1. hydroxylated α-cristobalite SiO2(101) (single silanols, 4.9 OH/nm²), band of the rock of CH3 bonded to C (mixed with the rock of CH2 bonded to C and O; the 3rd highest in wavenumber of 3 such; one mode per cell) at the reacting site after the step O-H* + SiMe3(OEt) → O-SiMe2(OEt)* + CH4, computational cell 1.6 nm² in area: rev-vdW-DF2 (remark: such values missed their lab check in r2SCAN+rVV10; the product may have lower forms) wave number (harmonic) 796 cm⁻¹